Q: What does HSE06 give for a hydrogen–lanthanum defect pair (H_i–La_Hf) in baddeleyite-type hafnium oxide (overall spin moment 1 μB when the defect charge is +1, 0 μB when it is 0, metastable arrangement when it is 0) (remark: from an extrapolated curve; such values missed their lab check)?
A: The E_rel (q = +1, from the q = 0 geometry) is 1.06 eV and the HR factor, q = +1, starting at the q = 0 geometry is 34.